{"compound": "reaction MoH(NH3)Cp2* → MoH(NH2)Cp2* + H* on Mo/N-terminated β-Mo2N(001)", "method": "rev-vdW-DF2", "N-H distance in the transition state (breaking bond) [Å]": 1.30, "magnitude of the transition state's imaginary frequency (rigid slab) [cm-1]": 1028, "net Bader charge on the adsorbate in the transition state [e]": -0.98, "zero-point correction to the forward barrier [eV]": -0.03}